ZrHf3N4 in I4/mmm was studied in GGA-PBEsol, where its E$_{f}$ equals -1.89 eV atom⁻¹.
orthorhombic SnCo$_{2}$Zr$_{2}$ in Cmmm was studied in MACE-MPA-0 (machine-learned potential), where its frequency of the lowest Γ-point optical mode (negative values denote imaginary frequencies) equals 75.82 cm^-1.
Within MS2, SrAg2Te2 in P-3m1 is found to have a hole effective mass (harmonic mean over directions) of 0.230 m_0.
Within r²SCAN, rhombohedral Cd$_{4}$SnS$_{2}$Te$_{3}$ in R3m is found to have an effective mass of electrons of 0.20 m_0.
Within PET-OMat-S (machine-learned potential), orthorhombic Ti$_{2}$HfN$_{2}$ in Immm (at 5 gigapascals) is found to have a frequency of the lowest Γ-point optical mode (negative values denote imaginary frequencies) of 119.2 cm^-1.
Within HSE, cubic SnTi$_{3}$ in Pm$\bar{3}$m is found to have a frequency of the lowest Γ-point optical mode (negative values denote imaginary frequencies) of 124.1 cm^-1.
α-B in R-3m (+1.2% biaxial strain in the (0001) plane) was studied in r²SCAN (remark: without LO-TO splitting), where its maximum zone-center phonon frequency (no LO-TO splitting) equals 1175 cm^-1.
SrAu2Zn in R-3m was studied in optPBE-vdW (remark: without LO-TO splitting), where its maximum zone-center phonon frequency (no LO-TO splitting) equals 141 cm^-1.
Cu3NbSe3Te in R3m was studied in r²SCAN+D3(BJ)-ATM (remark: without LO-TO splitting), where its maximum zone-center phonon frequency (no LO-TO splitting) equals 314 cm^-1.
Within HSE, rhombohedral AuAg$_{3}$TeSe in R3 (ε$_{biax}$ = +0.8% in the (0001) plane) is found to have a frequency of the lowest Γ-point optical mode (negative values denote imaginary frequencies) of 41.16 cm^-1.
monoclinic AlB$_{3}$N$_{3}$P in Cm was studied in PET-OMat-S (machine-learned potential) (remark: without LO-TO splitting), where its maximum zone-center phonon frequency (no LO-TO splitting) equals 1331 cm^-1.
Experiment gives unstrained ScVO4 (I41/amd) a density of 3600 kg/m³. Within r²SCAN, ScVO4 in P2/c (-2.4% uniaxial strain along [010]) is found to have a unit cell dimension a of 4.771 Å, a lattice parameter b of 5.123 Å, a c-axis length of 4.981 Å, a mass density of 4.400 g/cm³, a ⟨d$_{NN}$⟩ of 1.828 Å and a shortest bond length from Sc to its first coordination sphere of 2.118 Å.
Within GGA-PBEsol, tetragonal Cu$_{4}$Au in I4/m is found to have a frequency of the lowest Γ-point optical mode (negative values denote imaginary frequencies) of 122.1 cm^-1.
Within EAM (force field), A15 AuTa$_{3}$ in Pm$\bar{3}$n (ε$_{biax}$ = +0.5% in the (001) plane) is found to have a frequency of the lowest Γ-point optical mode (negative values denote imaginary frequencies) of 64.46 cm^-1.
Within r²SCAN, Pt3Pb in Pm-3m (on the lattice of Pt3Al) is found to have a ⟨d$_{NN}$⟩ of 2.750 Å and a ⟨d⟩ from the Pb site to its 12 NNs of 2.750 Å.
tetragonal IrRh$_{2}$Sb in I4/mmm was studied in SevenNet-l3i5 (machine-learned potential) (remark: doubtful: it relaxed to a cell whose proportions differ from the given one's by over 8%; without LO-TO splitting), where its maximum zone-center phonon frequency (no LO-TO splitting) equals 151 cm^-1.
Within GGA-PBEsol, Li6NBr3 in P-3m1 is found to have a frequency of the lowest Γ-point optical mode (negative values denote imaginary frequencies) of 57.39 cm^-1.
trigonal Sn$_{3}$S$_{5}$Te in P3m1 (fixed Zr$_{3}$S$_{5}$Te cell) was studied in r²SCAN+rVV10, where its DOS within ~0.2 eV of E$_{F}$ equals 0.149 states/eV per atom.
tetragonal ZnRu$_{2}$V in P4/mmm was studied in vdW-DF-cx, where its DOS within ~0.2 eV of E$_{F}$ equals 0.688 states/eV per atom and its mean Fermi velocity ⟨v$_{F}$⟩ equals 3.510 10⁵ m/s.
Mo3AsP2 in P-6m2 (on the lattice of Ta3AsP2) was studied in GGA-PBEsol, where its ρ × λ parallel to the c axis equals 9.908 10⁻¹⁶ Ω m².
tetragonal Ag$_{3}$Pt$_{4}$ in I4/mmm was studied in GGA-PBEsol (remark: without LO-TO splitting), where its maximum zone-center phonon frequency (no LO-TO splitting) equals 186 cm^-1.
orthorhombic AlGa$_{2}$NP$_{2}$ in Imm2 (at 4 gigapascals) was studied in r²SCAN (remark: without LO-TO splitting), where its maximum zone-center phonon frequency (no LO-TO splitting) equals 564 cm^-1.
rhombohedral PbSc$_{2}$Sb in R$\bar{3}$m was studied in r²SCAN+rVV10, where its atomic volume equals 25.6 Å^3/atom.
tetragonal Au$_{3}$ZnY$_{2}$Mg$_{2}$ in I4mm was studied in HSE12s, where its atomic volume equals 20.7 Å^3/atom.